First-principles data

Formula; Space group; Case; Theory; Surface energy per unit area [J/m2]
HgZn2Te3; Cc; (22-1) surface; r2SCAN; 0.33